Simulation summary

Sr3Au2Ge2(001) (#12), 14.5-Å-thick slab; r2SCAN; E_surf: 0.8 J m-2
In2BPAs2(100) (#44), 7.6-Å-thick slab; r2SCAN; E_surf: 0.4 J m-2
CoGe(001) (#62), 6.0-Å-thick slab; PBEsol; E_surf: 2.1 J m-2
HfNbPd(100) (#129), 6.8-Å-thick slab; HSE06 (remark: doubtful: it includes the strain energy of another functional's geometry); E_surf: 2.3 J m-2